r2SCAN + Boltzmann transport with a constant relaxation time gives the lanthanum rhodium germanide La₃Rh₄Ge₄ (Immm) (r2SCAN-relaxed structure, a < b < c) (remark: this method missed its lab check on Hall coefficients for a constant mean free path; so anisotropic that a polycrystal's value can lie far from the mean) an ordinary R_H (B ∥ a, B → 0, 295 K) of 11.8 ×10⁻¹⁰ m³/C, an ordinary low-field Hall coefficient R_H for B ∥ b at 295 K (negative for electrons) of 0.471 ×10⁻¹⁰ m³/C, a low-field ordinary Hall coeff. (295 K, B ∥ c, n-type negative) of -3.74 ×10⁻¹⁰ m³/C and an ordinary ⟨R_H⟩ (295 K, B → 0, orientation average) of 2.86 ×10⁻¹⁰ m³/C.